Computed values

Calculations on YPdPb in F-43m with r2SCAN+rVV10 yield a density of 9.04 g/cm³, an energy above competing phases of 45 meV/atom, a cohesive energy of 4.74 eV/atom and a states at Fermi level of 1.00 per eV per atom.

Calculations on orthorhombic AuLa2 in Pnma with DFT (PBE) yield a density of 8.53 g/cm³, an energy above competing phases of -12 meV/atom, a cohesive energy of 4.40 eV/atom and a states at Fermi level of 1.03 per eV per atom.

Calculations on rhombohedral In2CuTlSe4 in R3m with DFT (r2SCAN) yield a density of 6.80 g/cm³ and a cohesive energy of 3.16 eV/atom.

Calculations on orthorhombic Tl3PdNi2Y3 in Cmcm with DFT (r2SCAN) yield a density of 9.20 g/cm³, an energy above competing phases of 52 meV/atom, a cohesive energy of 4.02 eV/atom and a states at Fermi level of 0.61 per eV per atom.

With DFT (r2SCAN), we obtain for orthorhombic Al11LaSiO17N2 in Cmc2_1 a density of 4.31 g/cm³ and a cohesive energy of 6.42 eV/atom.

Calculations on tetragonal ThSrSb in P4/nmm with r2SCAN+rVV10 yield a density of 7.14 g/cm³, an energy above competing phases of 103 meV/atom, a cohesive energy of 4.54 eV/atom and a states at Fermi level of 0.68 per eV per atom.

Calculations on tetragonal Sn2TlCl5 in I4/mcm with r2SCAN+rVV10 yield a density of 4.73 g/cm³, an energy above competing phases of -17 meV/atom and a cohesive energy of 3.22 eV/atom.

With DFT (r2SCAN), we obtain for scheelite-type CsTcO4 in I41/a a density of 3.83 g/cm³, an energy above competing phases of 5 meV/atom and a cohesive energy of 4.91 eV/atom.

With r2SCAN+rVV10, we obtain for tetragonal CrPbO4 in I4_1/a a density of 6.52 g/cm³, an energy above competing phases of -94 meV/atom and a cohesive energy of 4.83 eV/atom. When CrPbO4 (P21/c) is measured, the cohesive energy is 2519.2 kJ/mol, or 4.3516 eV per atom (298.15 K, atomisation enthalpy at 298 K). When CrPbO4 (crocoite, P21/c) is measured, the density is 6 g/cm³.

With DFT (r2SCAN), we obtain for La2Sn2O7 in Fd-3m a density of 6.75 g/cm³, an energy above competing phases of -120 meV/atom and a cohesive energy of 5.93 eV/atom.

With DFT (PBEsol), we obtain for Ho2NiPd2Sb2 in P-4m2 a density of 10.36 g/cm³ and a states at Fermi level of 0.19 per eV per atom.

With r2SCAN+rVV10, we obtain for monoclinic MgLiCl3 in C2/m a density of 2.28 g/cm³ and a cohesive energy of 3.63 eV/atom.

Calculations on Rh5Ga4Ge in R-3m with DFT (r2SCAN) yield a density of 10.50 g/cm³, an energy above competing phases of 69 meV/atom, a cohesive energy of 4.87 eV/atom and a states at Fermi level of 0.68 per eV per atom.

Calculations on orthorhombic SnIBr in Pnma with DFT (r2SCAN) yield a density of 4.90 g/cm³ and a cohesive energy of 2.63 eV/atom.

With DFT (r2SCAN), we obtain for hexagonal TlPdDy in P-62m a density of 11.95 g/cm³, an energy above competing phases of -17 meV/atom and a states at Fermi level of 0.75 per eV per atom.

With r2SCAN+rVV10, we obtain for Ra3ScPo2S3 in Fmm2 a density of 6.35 g/cm³, an energy above competing phases of 192 meV/atom and a cohesive energy of 4.40 eV/atom.

With DFT (PBE), we obtain for CaAuAl in Pnma a density of 6.74 g/cm³, an energy above competing phases of -51 meV/atom, a cohesive energy of 3.50 eV/atom and a states at Fermi level of 0.38 per eV per atom.

With DFT (r2SCAN), we obtain for rhombohedral Bi5Ag3Br12 in R3 a density of 5.36 g/cm³, an energy above competing phases of 58 meV/atom and a cohesive energy of 2.41 eV/atom.

With DFT (r2SCAN), we obtain for orthorhombic TcMoAs in Pnma a density of 9.92 g/cm³, an energy above competing phases of 166 meV/atom, a cohesive energy of 4.97 eV/atom and a states at Fermi level of 0.59 per eV per atom.

With DFT (r2SCAN), we obtain for triclinic AlLiS2 in P1 (NSP calculation) a density of 2.06 g/cm³ and a cohesive energy of 4.21 eV/atom.

Calculations on TlBi in Pm-3m with DFT (r2SCAN) yield a density of 11.13 g/cm³, an energy above competing phases of 145 meV/atom, a cohesive energy of 2.06 eV/atom and a states at Fermi level of 0.58 per eV per atom.

With DFT (r2SCAN), we obtain for cubic In3RhK in Pm-3m a density of 5.81 g/cm³, an energy above competing phases of 43 meV/atom, a cohesive energy of 3.03 eV/atom and a states at Fermi level of 0.53 per eV per atom.

Calculations on tetragonal SnPt2Mg2Si in I-42d with DFT (r2SCAN) yield a density of 8.53 g/cm³, an energy above competing phases of 81 meV/atom, a cohesive energy of 4.46 eV/atom and a states at Fermi level of 0.40 per eV per atom.

With rev-vdW-DF2, we obtain for trigonal TiTeSe in P3m1 a density of 5.69 g/cm³, an energy above competing phases of 11 meV/atom and a states at Fermi level of 0.46 per eV per atom. In the lab, TiTeSe (CdI2 type, P-3m1) shows a density of 5.79 g/cm³ (X-ray diffraction).

With DFT (PBE), we obtain for orthorhombic Tl3KO2F4 in Pmc2_1 a density of 7.04 g/cm³, an energy above competing phases of 41 meV/atom and a cohesive energy of 3.36 eV/atom.

Calculations on tetragonal Ti2NdCsO6 in P4/mmm with DFT (PBEsol) yield a density of 4.97 g/cm³.

Calculations on trigonal Au3Y2BaGe3 in P3m1 with DFT (PBE) yield a density of 8.77 g/cm³, an energy above competing phases of -12 meV/atom, a cohesive energy of 4.20 eV/atom and a states at Fermi level of 0.29 per eV per atom.

With DFT (r2SCAN), we obtain for rhombohedral ZrCaN2 in R-3m a density of 4.98 g/cm³ and a cohesive energy of 6.10 eV/atom.

Calculations on orthorhombic PtK in Cmcm with DFT (PBE) yield a density of 5.97 g/cm³, an energy above competing phases of 104 meV/atom, a cohesive energy of 3.24 eV/atom and a states at Fermi level of 0.66 per eV per atom.

With vdW-DF3-opt2, we obtain for trigonal BiAc2I2 in P-3m1 a density of 7.09 g/cm³, an energy above competing phases of 13 meV/atom and a states at Fermi level of 0.37 per eV per atom.

With r2SCAN+rVV10, we obtain for rhombohedral BaKI3 in R-3 a density of 3.64 g/cm³ and a cohesive energy of 3.37 eV/atom.

With BEEF-vdW, we obtain for orthorhombic GaPtLa in Pnma a density of 10.01 g/cm³ and a states at Fermi level of 0.55 per eV per atom.